r2SCAN+rVV10 predicts that Cu2K2Te4Th (C2/m) has a band centre from the valence band top (filled shells, Th 5f) of -1.68 eV, an electrons per atom (filled shells, Te 5s) of 1.7, a band centre from the valence band top (filled shells, Te 5s) of -11.14 eV, an electrons per atom (filled shells, Te 5p) of 4.8 and a band centre from the valence band top (filled shells, Te 5p) of -2.76 eV.